* β-Si3N4(0001) with 6.0 NH2 and 6.0 NH per nm², Al atom (in CH5AlN; bonded to N and C, and to 3 N of the surface) of the adsorbed product of the step N-AlMe2* + NH3 → N-AlMe(NH2)* + CH4 (earlier: AlMe3 monomer binds at N-H and loses Me as CH4), coverage 0.67 per nm²: r2SCAN+rVV10 (remark: the product may have lower forms) bond distance R(Al–N) 1.87 Å, bond distance R(Al–C) 2.00 Å, minimum adsorbate–substrate bond length d(Al–N) 1.88 Å, longest Al–N bond length to the surface 2.24 Å, perpendicular height above the outermost heavy atom of the adsorbate-free substrate 0.2 Å
* a-WO3 with 4.1 OH/nm² (W native oxide model), reaction O-H* + HfCl4 → O-HfCl3* + HCl, 1.46 nm² supercell, gas pressure 10 Pa: transition-state theory on optB88-vdW//r2SCAN+rVV10 (remark: r2SCAN+rVV10 missed its lab check on sticking probabilities; one patch of a glass that a learned potential made) log₁₀ of the net reaction rate per surface site (s⁻¹) at 150 °C, side reactions ignored 4.2, log₁₀ of the net reaction rate per surface site (s⁻¹) at 250 °C, side reactions ignored 4.1, log₁₀ of the net reaction rate per surface site (s⁻¹) at 350 °C, side reactions ignored 4.1, log₁₀ of the net reaction rate per surface site (s⁻¹) at 450 °C, side reactions ignored 4.0
* decomposition of surface-bound CH3CH2CH2C to surface-bound CH3CH2CHC and hydrogen adatom on Co(0001): RPBE//rev-vdW-DF2 (remark: not checked against measurements) reaction energy E_rxn, non-interacting separate adsorbates 0.17 eV
* amorphous InGaZnO4 of low density (5.53 g/cm³), O atom (neighbours Ga at 1.85 Å (which has 4 O), Ga at 1.89 Å (3 O), Zn at 2.01 Å (4 O); 2.94 Å from the defect) at an O vacancy (charge +1; the missing O was bonded to 1 In and 2 Ga; nearest metals Ga at 1.7 Å, In at 1.8 Å, Ga at 2.5 Å, Zn at 3.4 Å and In at 3.4 Å): DFT-r2SCAN (remark: a learned potential made the glass; this form is never the stable one in HSE06) s contribution to the local spin moment in the PAW sphere 0.010 electrons, spin-up minus spin-down p occupancy of the atom's PAW sphere 0.059 electrons
* perovskite SrTiO3 with 3 Ba for Sr in 4 formula units, lowest arrangement found, stress-free, space group Pm, pseudocubic axes a ≤ b ≤ c: DFT-PBEsol (remark: not checked against measurements; a lower form of the perovskite cell exists; the cell is polar, so this may be a frozen ferroelectric's response; omits the quantum motion that keeps real SrTiO3 non-polar; includes local shifts around the defects) ionic dipole moment per unit volume from formal charges 21.1 μC/cm2
* moly disilicide, [3-31] step on the (110) surface, C11b structure, unreconstructed, one layer high, from the vicinal (2 1 -3) surface with terraces 3.4 Å wide: DFT-PBEsol (remark: the same calculation in r2SCAN+rVV10 missed its lab check) step formation energy E_step per unit cell along the step 1349 meV, step formation energy β per unit length 172.5 meV/Å
* decomposition of surface-bound CH2ICHO to surface-bound CH2ICO and hydrogen adatom on Ru(0001): rev-vdW-DF2 (remark: a reactant or product has no intact minimum; further bonds break past the saddle) carbon-hydrogen distance in the activated complex (bond being broken) 1.60 Å, absolute value of the transition-state imaginary frequency, frozen slab 659 cm-1, net Bader charge of the adsorbate at the transition state -0.48 e, ZPE correction to the forward barrier -0.14 eV
* gas-phase DEA channel Co(CO)(NO)(OH2) + e⁻ → Co(CO)(OH2) + NO⁻: PBE0-D3(BJ)//ωB97X-D3(BJ) (remark: not checked against measurements) thermochemical threshold E_th(0 K) 1.63 eV